Computed values

Within transition-state theory on optB88-vdW//r2SCAN+rVV10 (no better than guessing on published processes), the initial uptake of tricarbonyl(trimethylenemethane)ruthenium with no inhibitor on clean Ru(0001) vs. β-Si3N4(0001) (6.0 OH/nm², 6.0 NH/nm²) (precursor at 10 Pa) (remark: r2SCAN+rVV10 missed its lab check on sticking probabilities; first steps on ideal surfaces, not a film's selectivity; the limits are for a further step that takes 1 s or no time; the slab has a lower form; this approach missed its lab check on selectivity; uptake on Ru(0001) may be too high; uptake on hydroxylated Si3N4 may be too low) is found to have a lower limit of log10 of the uptake rate on Ru(0001) over that on hydroxylated Si3N4 at 250 °C of 11.2, a lower limit of log10 of the uptake rate on Ru(0001) over that on hydroxylated Si3N4 at 350 °C of 10.2, an upper end of the estimated range of log10 of the Ru(0001) versus hydroxylated Si3N4 uptake-rate ratio at 250 °C of 12.5 and an upper end of the estimated range of log10 of the Ru(0001) versus hydroxylated Si3N4 uptake-rate ratio at 350 °C of 12.3.